Calculated properties

Within r²SCAN+rVV10, tetragonal Bi₃Ba₇O₂ [I4/mmm] is found to have a states at the Fermi level per eV per atom of its element (Ba 5d) of 0.58, a states at the Fermi level per eV per atom of its element (Bi 6s) of 0.008, a states at the Fermi level per eV per atom of its element (Bi 6p) of 0.067 and a states at the Fermi level per eV per atom of its element (O 2p) of 0.008.
Within r2SCAN, monoclinic Au₂PdNiBa₈ [P2/m] is found to have a quadrupole coupling size (Pd) of 46.0 MHz and a highest NQR line (Pd) of 13.0 MHz.
SrPdAl11 [C2/m] was studied in r2SCAN, where its bulk modulus equals 81 GPa.
Within r2SCAN, hexagonal Fe₆MgP₄ [P-6m2] is found to have a density of 6.08 g/cm³.